Simulation summary

formula  symmetry  functional  density of states at the Fermi energy [per eV per atom]
Co-Zn-Al compound Co4ZnAl5  P4/mmm  DFT-r2SCAN  0.23
Ni-Pt-Ga compound NiPt12Ga3  P4/mmm  DFT-r2SCAN  0.91
yttrium cobalt ruthenium carbide YCo2RuC  P4/mmm  DFT-r2SCAN  0.44
Cu4SBr3  Pmn21  DFT-r2SCAN  0.66
Ta-Mo-Co compound TaMoCo  Ima2  DFT-r2SCAN  1.00
La3ON2  P-3m1  DFT-r2SCAN  0.22
Ce2AgP2N  C2/m  DFT-r2SCAN  0.95
Zr-Pd-Zn compound ZrPd2Zn  Pmmn  DFT-r2SCAN  0.50